Calculations on Rb2CdZn2S4 (space group C2/m) with r2SCAN+rVV10 yield a formation energy per atom of -1.11 eV per atom.

With DFT-r2SCAN, we obtain for monoclinic Li2B2Se5 (space group C2/c) a formation energy per atom of -0.61 eV per atom.